Simulation summary

Task: estimate the PBEsol result for Si: the Si(001) surface with 2 As and 4 H added, structure a1af98.
Answer: energy from the start -2.42 eV